DFT results

Crystal & Space group & Case & Method & Remark & Result \\
\hline
ScGe & P63/mmc & - & a learned potential, on a structure that the potential relaxed and DFT didn't & - & volume by a learned potential, on a structure that it relaxed and DFT didn't 20.82 Å³ per atom; formation energy by a learned potential, on a structure that it relaxed and DFT didn't -0.748 eV per atom; energy above rivals by a learned potential, on a structure that it relaxed and DFT didn't 100 meV per atom \\
(130) PdCo surface & Cmcm & - & RPBE & - & surface energy 1.45 J/m2 \\
FeSi16H12 & P-1 & - & DFT-r2SCAN & - & volume 17.7 Å³/atom \\
Zr2GeSiTe2 & P-4m2 & - & DFT-PBEsol & - & net moment 0.00 μB/atom \\
PdTa6Te & Cmcm & - & DFT-r2SCAN & - & net moment 0.00 μB/atom \\
(114) Al2Pt2Mg surface & I4/mmm & - & DFT-PBEsol & - & surface energy 1.31 J/m2 \\
ZnWO4 & P2/c & - & DFT-HSE06 & - & calculated band gap 4.40 eV \\
LiH2AsO4 & Pna21 & - & r2SCAN+D4 & - & energy of formation -1.48 eV/atom \\
(001) Rh2TmGe2 surface & I4/mmm & - & DFT-r2SCAN & on the Tm side of (001), nearest to Tm & energy of CH4's fragments side by side in r2SCAN 0.49 eV \\
Zn4Pd7Hf4 & P-43m & compare: mixture & RPBE & - & volume in RPBE 17.57 Å³ per atom; formation energy in RPBE -0.563 eV per atom \\
Mo3W4Ta2 & P4/nmm & - & DFT-r2SCAN & - & volume 16.2 Å³/atom \\
(201) Cu2MgY2 surface & P4/mbm & - & DFT-r2SCAN & - & surface energy 1.12 J/m2 \\
Ta3Sm2NdO12 & P2/c & - & r2SCAN, of the electrons alone, at long wavelengths & - & birefringence 0.109; refractive index 2.081 \\
In2Tl2PtPd3Ba2 & Pm & - & DFT-r2SCAN & - & density 9.36 g/cm³; energy above competing phases 18 meV/atom; cohesive energy 3.72 eV/atom; states at Fermi level 0.59 per eV per atom \\
Ga14MnSiAs16 & Cm & - & DFT-HSE06 & - & calculated band gap 1.22 eV \\
AlTi6O3 & I4mm & - & DFT-r2SCAN & - & volume 12.5 Å³/atom \\
GaNbSi & Cmcm & - & DFT-r2SCAN & - & shear modulus 113 GPa; Young's modulus 274 GPa \\
Sr3VO8As & R3 & - & r2SCAN, of the electrons alone, at long wavelengths & - & birefringence 0.012; refractive index 1.835 \\
BiNb2SbO8 & P21 & - & DFT-r2SCAN & - & bulk modulus 74 GPa \\
Al3MnZrSc & P-3m1 & - & DFT-r2SCAN & - & volume 17.6 Å³/atom \\
Al5Si18C20PN4 & Pm & - & derived from HSE06, and from the study of doping limits (r2SCAN, against HSE06's band edges) & - & span between the two doping limits -0.01 eV \\
TaAlBa2O6 & P63mc & - & DFT-HSE06 & - & calculated band gap 4.98 eV \\
Ca4BaTe5 & C2/m & - & r2SCAN+rVV10 & - & volume 34.1 Å³/atom \\
Mg2Ba3 & R-3 & - & DFT-r2SCAN & - & net moment 0.03 μB/atom \\